tetragonal (P42/nmc) Hf0.75Zr0.25O2 with La on 6.25% of the cation sites and compensating vacancies on 1.56% of the O sites, stress-free, one quasi-random Hf23Zr7La2O63 cell
functional: r2SCAN+rVV10
remark: the tetragonal cell is distorted, and is tetragonal only on average
effective coordination number (ECN) of La: 7.1
mean interatomic distance from La to its bonded neighbors: 2.420 Å
effective coordination number (ECN) of Hf: 6.5
mean interatomic distance from Hf to its bonded neighbors: 2.130 Å
effective coordination number (ECN) of Zr: 6.7
mean interatomic distance from Zr to its bonded neighbors: 2.149 Å